Calculations on rhombohedral perovskite potassium niobium oxide with r²SCAN+rVV10 yield a net magnetization of 0.0 μB/atom.

With r2SCAN meta-GGA, we obtain for V11Ge8 (space group Pnma) a shear elastic modulus of 101 GPa and an E of 241 GPa.

With r2SCAN meta-GGA, we obtain for Fe3Co3Sn2 (space group Pmmm) a mean formation energy of a set of vacancies of 0.36 eV.

Calculations on Bi3InS6 (space group R3m) with HSE06 hybrid DFT yield a calculated direct gap E_g^dir of 1.66 eV and a calculated SOC-corrected band gap of 1.00 eV.

Calculations on Hf5NiAs3 (space group P63/mcm) with r2SCAN meta-GGA yield a net magnetization of 0.0 μB/atom.

Calculations on BaPbSi2O6 (space group P21) with r2SCAN meta-GGA yield a high-frequency dielectric constant ε_∞ (r2SCAN) of 3.15.

Calculations on LiNbN2 (space group Pnma) with HSE06 hybrid DFT yield a calculated direct gap E_g^dir of 2.22 eV and a calculated SOC-corrected band gap of 2.01 eV.

With r2SCAN meta-GGA, we obtain for CsNdW2O8 (space group C2/c) (remark: 4f moments left out) a net magnetization of 0.0 μB/atom.

With the study of doping limits (r²SCAN+rVV10, against HSE06's band edges), we obtain for Mg5Te4S (space group I-4m2) an n-type Fermi-level limit below E_C of -0.31 eV and a Fermi-level limit for hole doping, measured upward from the top of the valence band of 0.33 eV.

Calculations on Hf8Sn7O28(CO4) (space group Fmmm) with r²SCANh yield a calculated band-gap energy of 3.5 eV.

Calculations on a dilute Sb impurity in MgHf5N6 (space group C2/m) with r2SCAN meta-GGA yield a Sb solution enthalpy of 5.47 eV, a heat of solution of antimony at its solubility limit of 5.47 eV and a volume change per Sb solute atom of 6.7 Å3.

With r2SCAN meta-GGA, we obtain for Pd6Zn3In (space group P21/m) a shear elastic modulus of 52 GPa and an E of 141 GPa.